Computed values

r2SCAN run on Au6Hg5 [P6_3/mcm], (10-10)-oriented surface finished: surface energy = 0.63 J/m2
r2SCAN run on TiVMo2 [Fm-3m], (211) surface finished: surface energy = 2.72 J/m2
r²SCAN+rVV10 run on fcc La, (331)-oriented surface finished: surface energy = 0.94 J/m2
rev-vdW-DF2 run on ZrTe2S [P2_1/m], (10-2)-oriented surface finished: surface energy = 0.26 J/m2
r²SCAN+rVV10 run on Ge5Te4S [Imm2], (121)-oriented surface finished: surface energy = 0.39 J/m2
r²SCAN+rVV10 run on TiMoRe2 [Fm-3m], (311)-oriented surface finished: surface energy = 3.99 J/m2
r2SCAN run on HoNiGa4 [Cmcm], (150)-oriented surface, treated as non-magnetic finished: surface energy = 1.23 J/m2
r2SCAN run on SmFe6Ga6 [Immm], (001)-oriented surface finished: surface energy = 1.60 J/m2
r2SCAN run on NiRu2Al3 [Cmmm], (100)-oriented surface, treated as non-magnetic finished: surface energy = 2.48 J/m2
r2SCAN run on Ti6ZnSb [Pm-3], (110)-oriented surface finished: surface energy = 1.80 J/m2
r2SCAN run on MgHf2N3 [Pnma], (010)-oriented surface finished: surface energy = 1.53 J/m2
r2SCAN run on BaPdIn [Pbcm], (011) surface finished: surface energy = 0.57 J/m2
r2SCAN run on Sc4GeS2 [Cmcm], (131)-oriented surface finished: surface energy = 1.07 J/m2
r2SCAN run on Sr16MnGe15O48 [Fm-3m], (110)-oriented surface (remark: may be polar) finished: surface energy = 1.46 J/m2
r2SCAN run on V6NiSi [Pm-3], (110)-oriented surface finished: surface energy = 2.78 J/m2
r2SCAN run on orthorhombic BaNi2P4, (011)-oriented surface, treated as non-magnetic finished: surface energy = 0.68 J/m2
r²SCAN+rVV10 run on PdAl [R-3], (10-10)-oriented surface finished: surface energy = 1.86 J/m2
r2SCAN run on BaCa2In6O12 [P-6], (11-20)-oriented surface finished: surface energy = 1.16 J/m2
r2SCAN run on WGe2 [I4/mmm], (110)-oriented surface finished: surface energy = 1.85 J/m2
r2SCAN run on ferroelectric perovskite CdTiO3 [Pna2_1], (100)-oriented surface finished: surface energy = 1.03 J/m2
r2SCAN run on Hf3Pd3Al2 [C2/m], (010)-oriented surface finished: surface energy = 1.79 J/m2
r2SCAN run on NaCl-type ZrS, (100)-oriented surface finished: surface energy = 0.23 J/m2
r²SCAN+rVV10 run on Sc3SiN2 [P63/mmc], (20-21) surface finished: surface energy = 1.75 J/m2
r2SCAN run on NiGa7Si8O28 [P1], (10-1) surface (remark: may be polar) finished: surface energy = 0.98 J/m2